DFT results

* R-3m BaSiF6(11-20) on Fm-3m PbF2(111): r²SCAN+rVV10 with HSE06 band edges valence band lineup (BaSiF₆ measured from PbF₂) -2.62 eV
* film of tetragonal CuAlS₂(110) on orthorhombic GeSe(001): r²SCAN+rVV10 with HSE06 band edges valence band lineup (CuAlS₂ measured from GeSe) -0.72 eV, conduction band lineup (CuAlS₂ measured from GeSe) 1.08 eV
* film of monoclinic ScAl₃N₄(010) [wurtzite (11-20)] on HfO₂(011) [Pbca]: r²SCAN+rVV10 with HSE06 band edges valence band lineup (ScAl₃N₄ measured from HfO₂) 1.54 eV, conduction band lineup (ScAl₃N₄ measured from HfO₂) 0.57 eV
* film of monoclinic Ga₂O₃(100) on orthorhombic Na₂PtO₂(001): r²SCAN+rVV10 with HSE06 band edges valence band lineup (Ga₂O₃ measured from Na₂PtO₂) -2.67 eV, conduction band lineup (Ga₂O₃ measured from Na₂PtO₂) -1.69 eV